[r2SCAN] Zr2RhIn [P4/mmm, tetragonal] (remark: metallic, and in good metals electrons carry most of the heat): Pugh ratio (K/G) = 2.47, longitudinal sound velocity = 4.71 km/s, transverse sound velocity = 2.42 km/s, mean acoustic wave velocity = 2.71 km/s, T_Debye = 298 K, minimum phonon thermal conductivity = 0.72 W/(m K)
[r2SCAN+U] Rb3MgMn2F9 [P-3m1, trigonal]: energy above the convex hull = 0.0 meV/atom, calculated density = 4.26 g/cm³
[r2SCAN] LaRhZnIn3 [Pmma, orthorhombic]: ε′(633 nm) = -0.68, imaginary part of the dielectric function at 633 nm = 29
[r2SCAN+rVV10] ZnAl2Te3Se [P1, triclinic]: volume = 29 Å3/atom